First-principles data

At the N12 level, the (0001) face of MoTa2Ti6 (P-3, #147) (5.6 Å thick) (remark: doubtful: it includes the strain energy of another functional's geometry) shows a surface energy γ of 2.34 J m⁻².
According to vdW-DF3-opt1, the (110) surface of Hf2Ru (P4/mmm) (6.8 Å film) (remark: doubtful: it includes the strain energy of another functional's geometry) has a surface energy γ of 2.17 J m⁻².
At the PBEsol level, the (101) face of CrTi2 (I4/mmm, #139) (5.8 Å thick) shows a surface energy γ of 2.46 J m⁻².
According to r2SCAN, the (001) face of NaP (P2_12_12_1, #19) (5.0 Å thick) has a surface energy γ of 0.34 J m⁻².
At the r2SCAN level, the (010) face of Cu2HgSeSiTe3 (Cm, #8) (4.3 Å thick) (remark: doubtful: the cells may differ in a second way, such as a distortion that only some of them made, so their differences needn't come from the stated change) shows a surface energy γ of 0.33 J m⁻².
According to WC, the (101) face of RuV8 (I4/mmm, #139) (8.4 Å thick) (remark: doubtful: it includes the strain energy of another functional's geometry) has a surface energy γ of 3.03 J m⁻².
At the HSE06 level, the (10-10) face of Sn7Ti10 (P-31m, #162) (14.1 Å thick) (remark: doubtful: it includes the strain energy of another functional's geometry) shows a surface energy γ of 1.64 J m⁻².
At the PBEsol level, the (100) face of CaFeSn3 (I4mm, #107) (4.7 Å thick) shows a surface energy γ of 0.74 J m⁻².
At the PBEsol level, the (11-20) face of Cd4S4TeZn (R3m, #160) (6.2 Å thick) shows a surface energy γ of 0.34 J m⁻².
At the vdW-DF2 level, the (0001) face of Bi2NTi6 (P-3m1, #164) (14.4 Å thick) (remark: doubtful: it includes the strain energy of another functional's geometry) shows a surface energy γ of 1.14 J m⁻².
At the SOGGA level, the (001) surface of La3NiCu3 (C2/m) (14.5 Å film) (remark: doubtful: it includes the strain energy of another functional's geometry) shows a surface energy γ of 1.11 J m⁻².
At the PET-OMAD-S (machine-learned potential) level, the (010) face of Ca2S6SnZr (P2_1/c, #14) (3.5 Å thick) shows a surface energy γ of 0.73 J m⁻².